Simulation summary

compound; symmetry; case; theory; remark; result
CuCl (110); -; reaction Cu* + pyridine(g) → Cu(py)* (py = pyridine) at a top Cu atom (originally bonded to 3 Cl), simulation cell with a 1.60 nm² cross-section parallel to the surface; r²SCAN+rVV10; "not checked against measurements; the whole slab distorted, so it may not be the real surface"; reaction energy of the ligand's uptake -1.17 eV
gas-phase dissociative electron attachment e⁻ + MoO2(NH2)(iPr-amd) → MoO2(NH2)⁻ + iPr-amd; -; iPr-amd: N,N'-diisopropylacetamidinato; ωB97M-V//ωB97X-D3(BJ); not checked against measurements; thermochemical threshold at 0 K 2.02 eV
initially bare TiN(100), then modified (N replaced by O: 2.8 per nm²); -; recoil ejection of TiO from the surface, kick along the outward normal to the group TiO as a whole with ligands that it shared with its neighbours, which has 3 Ti-N, 1 Ti-O and 4 O-Ti bonds to the surface and whose Ti lies 0.22 Å below the highest atom, 0.71 nm² cell at 0 K; r²SCAN; -; "⟨d(Ti-N)⟩ to the surface before the kick 2.02 Å; Ti–O internuclear separation for the bond holding it to the surface before the recoil is applied 2.19 Å; ⟨d(O-Ti)⟩ to the surface before the kick 2.22 Å; initial Ti-O bond length within the group 2.19 Å; net Bader (AIM) charge on the group in the pre-recoil state 0.32 e; pre-recoil Bader charge Q_B of the Ti that receives the kick 1.74 e"
HfZrO₄ (HZO); No. 7; Rh substituting for Hf, polar orthorhombic phase, Hf and Zr in alternate (001) planes, charge -2, spin 1/2, about C1 symmetry, nucleus: O with 2 Zr at 2.05 to 2.17 Å and 1 Hf at 2.09 Å, 2.64 Å from the atom with the most spin; r²SCAN on HSE06 geometries; -; site spin magnetisation (Voronoi-cell integration) 0.034 electrons